First-principles data

At the r2SCAN meta-GGA level, NiNbVO6 in P1 shows an average volume per atom of 11.4 Å3/atom. According to r2SCAN meta-GGA, TiRu in R-3m has a compression modulus of 231 GPa. At the PET-MAD-S 1.6 (machine-learned potential) level, VNb2TaN4 in P3m1 shows a lowest optical-branch frequency at the BZ center (negative for an imaginary mode) of 114.2 cm⁻¹. According to DFT-LDA, In2Mg6N in Fm-3m (remark: without LO-TO splitting) has a highest-frequency Γ mode without LO–TO splitting of 450 cm⁻¹. According to MACE-MPA-0 (machine-learned potential), rock-salt zirconium nitride (strained +4.5% in shear between [001] and [110]) has a lowest optical-branch frequency at the BZ center (negative for an imaginary mode) of 408.2 cm⁻¹. According to HSE06 hybrid DFT, Sr2BaLi3P3 in R32 (remark: doubtful: it includes the strain energy of another functional's geometry) has a mixing enthalpy with respect to P-6m2 LiSrP and P-6m2 LiBaP of 6.672 meV per atom. At the DFT-LDA level, Sc2AlN3 in P-3m1 (-1% biaxial strain in the (0001) plane) shows a theoretical electronic band gap of 0.29 eV. At the MS0 level, GaAg2CaGe in I4mm shows a heat of formation of -0.38 eV atom⁻¹.